| compound | space group | functional | remark | result |
|---|---|---|---|---|
| Mg2ZnCdS4 | Cm | PET-OMat-S (machine-learned potential) | - | shear modulus (VRH average) 21.28 GPa; Young's modulus E in the Hill approximation 56.76 GPa; highest zone-center phonon frequency of the computed cell 342.7 1/cm; ν (Hill average) 0.333; aggregate compressional wave velocity V_P 5.168 km s⁻¹; polycrystalline shear wave velocity 2.583 km s⁻¹ |
| CrMo2Co5 | Cmmm | PET-OMat-S (machine-learned potential) | - | shear modulus (VRH average) 111.5 GPa; Young's modulus E in the Hill approximation 287.1 GPa; ν (Hill average) 0.288; aggregate compressional wave velocity V_P 6.265 km s⁻¹; polycrystalline shear wave velocity 3.417 km s⁻¹; elastic Debye temperature θ_D 499.6 K |
| Hf2ZrTiN4 | R-3m | PET-MAD-S 1.6 (machine-learned potential) | - | shear modulus (VRH average) 136.3 GPa; Young's modulus E in the Hill approximation 339.7 GPa; C11 391.2 GPa; C12 115.9 GPa; C13 159.0 GPa; C33 358.9 GPa |
| Ta3VW4 | P4/mmm | PET-OMAD-S (machine-learned potential) | - | shear modulus (VRH average) 61.85 GPa; Young's modulus E in the Hill approximation 170.6 GPa; C11 329.3 GPa; C12 188.4 GPa; C13 186.8 GPa; C33 327.8 GPa |
| Y16Sc3Al5O36 | P1 | GGA-PBEsol | - | shear modulus (VRH average) 58.78 GPa; Young's modulus E in the Hill approximation 152.9 GPa; highest zone-center phonon frequency of the computed cell 874.4 1/cm; mixing enthalpy with respect to P21/c Y4Al2O9 and P21/c Y4Sc2O9 14.28 meV per atom; ν (Hill average) 0.301; aggregate compressional wave velocity V_P 6.732 km s⁻¹ |
| ordered Ba0.75Ca0.25O | Pm-3m | SevenNet-0 (machine-learned potential) | - | shear modulus (VRH average) 34.04 GPa; Young's modulus E in the Hill approximation 87.87 GPa; C11 115.8 GPa; C12 47.04 GPa; C44 33.81 GPa; ν (Hill average) 0.291 |
| Zr4V8W4C5N3 | Fmm2 | MACE-MPA-0 (machine-learned potential) | - | shear modulus (VRH average) 97.20 GPa; Young's modulus E in the Hill approximation 251.8 GPa; highest zone-center phonon frequency of the computed cell 677.5 1/cm; mixing enthalpy with respect to Pmma ZrV2WN2 and Pmma ZrV2WC2 28.97 meV per atom; ν (Hill average) 0.295; aggregate compressional wave velocity V_P 6.106 km s⁻¹ |
| Ca2LaInSeS3 | Pm | r²SCAN | - | shear modulus (VRH average) 24.59 GPa; Young's modulus E in the Hill approximation 63.35 GPa; mixing enthalpy with respect to P2/m Ca2LaInSe4 and P2/m Ca2LaInS4 0.839 meV per atom; ν (Hill average) 0.288; aggregate compressional wave velocity V_P 4.537 km s⁻¹; polycrystalline shear wave velocity 2.476 km s⁻¹ |
| V2Cr2Al5 | Immm | r²SCAN | doubtful: the cell is unstable against strain in DFT | shear modulus (VRH average) 72.49 GPa; Young's modulus E in the Hill approximation 174.8 GPa; ν (Hill average) 0.206; aggregate compressional wave velocity V_P 6.814 km s⁻¹; polycrystalline shear wave velocity 4.147 km s⁻¹; elastic Debye temperature θ_D 554.1 K |
| Mg3Ag2Ga9 | C2/m | MACE-MPA-0 (machine-learned potential) | - | shear modulus (VRH average) 9.27 GPa; Young's modulus E in the Hill approximation 26.20 GPa; ν (Hill average) 0.414; aggregate compressional wave velocity V_P 3.302 km s⁻¹; polycrystalline shear wave velocity 1.266 km s⁻¹; elastic Debye temperature θ_D 160.8 K |
| CsRbCd2SbAs | Imm2 | r²SCAN | - | shear modulus (VRH average) 11.11 GPa; Young's modulus E in the Hill approximation 28.09 GPa; mixing enthalpy with respect to P4mm CsRbCd2Sb2 and P4mm CsRbCd2As2 10.24 meV per atom; ν (Hill average) 0.264; aggregate compressional wave velocity V_P 2.567 km s⁻¹; polycrystalline shear wave velocity 1.454 km s⁻¹ |
| LaPd2ZnHg | F222 | MACE-MPA-0 (machine-learned potential) | - | shear modulus (VRH average) 14.66 GPa; Young's modulus E in the Hill approximation 41.27 GPa; mixing enthalpy with respect to I4/mmm LaPd2Zn2 and I4/mmm LaPd2Hg2 19.07 meV per atom; ν (Hill average) 0.407; aggregate compressional wave velocity V_P 3.119 km s⁻¹; polycrystalline shear wave velocity 1.234 km s⁻¹ |
| Ti2PdZn | I4/mmm | PET-MAD-S 1.6 (machine-learned potential) | - | shear modulus (VRH average) 41.40 GPa; Young's modulus E in the Hill approximation 112.1 GPa; C11 155.6 GPa; C12 97.69 GPa; C13 119.4 GPa; C33 184.0 GPa |
| CaIrCoSi2 | I-4m2 | PET-OMat-S (machine-learned potential) | - | shear modulus (VRH average) 81.10 GPa; Young's modulus E in the Hill approximation 200.5 GPa; C11 235.0 GPa; C12 86.83 GPa; C13 74.41 GPa; C33 202.0 GPa |
| La4SnPbGe4 | P4/m | PET-MAD-S 1.6 (machine-learned potential) | - | shear modulus (VRH average) 28.71 GPa; Young's modulus E in the Hill approximation 73.28 GPa; highest zone-center phonon frequency of the computed cell 204.7 1/cm; mixing enthalpy with respect to P4/mbm La2SnGe2 and P4/mbm La2PbGe2 0.594 meV per atom; ν (Hill average) 0.276; aggregate compressional wave velocity V_P 3.569 km s⁻¹ |
| Ni5Ag3 | Fmmm | EAM (force field) | - | shear modulus (VRH average) 30.05 GPa; Young's modulus E in the Hill approximation 83.28 GPa; highest zone-center phonon frequency of the computed cell 242.4 1/cm; ν (Hill average) 0.386; aggregate compressional wave velocity V_P 4.170 km s⁻¹; polycrystalline shear wave velocity 1.799 km s⁻¹ |